Calculated properties

V_O defect in the interface region of a-Al2O3 on a-InGaZn4O7, 5.0 Å into the amorphous InGaZn4O7 from interface 2, at a site bonded to 1 Ga + 3 In + 1 Zn | HSE06 (remark: one site in one model; a metastable level; the glass itself may hold the carrier; this method missed its lab check; includes rebonding) | energy of the vertical +1 → 0 charge transition level measured from the valence band edge of amorphous InGaZn4O7 3.03 eV | lattice relaxation energy following the vertical +1 → 0 transition 0.74 eV | energy of the vertical 0 → +1 charge transition level measured from the valence band edge of amorphous InGaZn4O7 1.15 eV | lattice relaxation energy following the vertical 0 → +1 transition 1.14 eV | mass-weighted atomic displacement on charge capture or emission, ΔQ (+1/0) 14.9 amu^½ Å
hydrogen interstitial near the heterointerface of an amorphous HfO2 film on amorphous InGaZn4O7, 3.4 Å into the amorphous InGaZn4O7 from interface 1, bonded to 1 O at charge +1, bonded to 2 Zn at charge -1 | HSE06 (remark: one site in one model; a metastable level; a charge may be bound only by the small cell; this method missed its lab check; includes rebonding) | energy of the vertical 0 → -1 charge transition level measured from the valence band edge of amorphous InGaZn4O7 2.72 eV | lattice relaxation energy following the vertical 0 → -1 transition 1.34 eV | energy of the vertical -1 → 0 charge transition level measured from the valence band edge of amorphous InGaZn4O7 0.43 eV | lattice relaxation energy following the vertical -1 → 0 transition 0.95 eV | mass-weighted atomic displacement on charge capture or emission, ΔQ (0/-1) 6.5 amu^½ Å